DFT results

Q: What does GGA-PBEsol give for the (100) surface of PdNi4 (space group C2/m) (3.6 Å film)?
A: The surface energy is 2.33 J m⁻².

Q: What does GGA-PBE give for the AlNaO2(010) surface (space group Pna21) (film thickness 7.1 Å)?
A: The surface energy is 1.36 J m⁻².

Task: estimate the GGA-PBEsol result for the chalcopyrite AgGaSe2(110) surface (space group I-42d) (film thickness 4.2 Å).
Answer: surface energy 0.30 J m⁻²

Task: estimate the GGA-PBE result for the Rh(001) surface (space group Fm-3m) (film thickness 7.7 Å).
Answer: surface energy 2.45 J m⁻²

In experiments on O2Si (quartz, P3121), the mean surface energy is 0.78 J/m² (powder).
Task: estimate the GGA-PBEsol result for the α-quartz O2Si(0001) surface (space group P3221) (film thickness 7.3 Å).
Answer: surface energy 2.37 J m⁻²

Q: What does MACE-MPA-0 (machine-learned potential) give for the (111) surface of purple plague (Al2Au) (space group Fm-3m) (film thickness 10.4 Å)?
A: The surface energy is 0.90 J m⁻².

Task: estimate the GGA-PBE result for the O5Ta2(010) surface (space group Pmmn) (film thickness 13.1 Å).
Answer: surface energy 0.60 J m⁻²

Q: What does GGA-PBEsol give for the (001) surface of AuCuFe2Bi2 (space group P-4m2) (7.6 Å film) (remark: doubtful: it includes the strain energy of another functional's geometry)?
A: The surface energy is 0.63 J m⁻².

Task: estimate the GGA-PBEsol result for the (0001) surface of MgAl2 (space group P-3m1) (14.3 Å film).
Answer: surface energy 1.06 J m⁻²

Q: What does vdW-DF-cx give for the AgLiSe(100) surface (space group P21) (film thickness 12.3 Å) (remark: doubtful: it includes the strain energy of another functional's geometry)?
A: The surface energy is 0.62 J m⁻².

Q: What does PET-OMat-S (machine-learned potential) give for the NiAs-type CrTe(11-20) surface (film thickness 6.2 Å)?
A: The surface energy is 0.49 J m⁻².

Task: estimate the PW91 result for the fluorite-type CoSi2(110) surface (film thickness 3.8 Å) (remark: doubtful: it includes the strain energy of another functional's geometry).
Answer: surface energy 1.53 J m⁻²

Task: estimate the SevenNet-l3i5 (machine-learned potential) result for the (11-20) surface of HgZnSe2 (space group R3m) (6.3 Å film).
Answer: surface energy 0.21 J m⁻²

Q: What does r²SCAN give for the AsIn3P2(100) surface (space group I-4m2) (film thickness 8.5 Å) (remark: doubtful: it includes the strain energy of another functional's geometry)?
A: The surface energy is 0.65 J m⁻².

Task: estimate the PET-MAD-S 1.6 (machine-learned potential) result for the (11-20) surface of B4N3P (space group P3m1) (6.7 Å film).
Answer: surface energy 0.48 J m⁻²

Task: estimate the vdW-DF2 result for the ordered W0.6Mo0.4(010) surface (space group Fmmm) (film thickness 4.5 Å) (remark: doubtful: it includes the strain energy of another functional's geometry).
Answer: surface energy 2.55 J m⁻²

Q: What does GGA-PBEsol give for the NbO4Ti(100) surface (space group I-4m2) (film thickness 5.9 Å)?
A: The surface energy is 0.81 J m⁻².

Task: estimate the PET-OMat-S (machine-learned potential) result for the ordered Sc0.5Al0.5N(11-20) surface (space group R-3m) (film thickness 4.5 Å).
Answer: surface energy 2.76 J m⁻²

Task: estimate the PET-MAD-S 1.6 (machine-learned potential) result for the AlN2Zr(10-10) surface (space group P-3m1) (film thickness 10.4 Å).
Answer: surface energy 1.86 J m⁻²

Task: estimate the GGA-PBEsol result for the Mg3P2(11-20) surface (space group P-3m1) (film thickness 12.4 Å).
Answer: surface energy 0.96 J m⁻²

Task: estimate the PET-OMAD-S (machine-learned potential) result for the C2TaV(110) surface (space group P4/mmm) (film thickness 8.6 Å).
Answer: surface energy 1.42 J m⁻²

Q: What does GGA-PBEsol give for the (010) surface of LiPbOI (space group C2/m) (10.1 Å film) (remark: doubtful: it includes the strain energy of another functional's geometry)?
A: The surface energy is 0.23 J m⁻².

Task: estimate the PET-MAD-S 1.6 (machine-learned potential) result for the HgMgTe3Zn(11-20) surface (space group P3m1) (film thickness 4.5 Å).
Answer: surface energy 0.24 J m⁻²

Task: estimate the GGA-PBEsol result for the (001) surface of rock-salt MgS (space group Fm-3m) (7.8 Å film) (remark: doubtful: it includes the strain energy of another functional's geometry).
Answer: surface energy 0.53 J m⁻²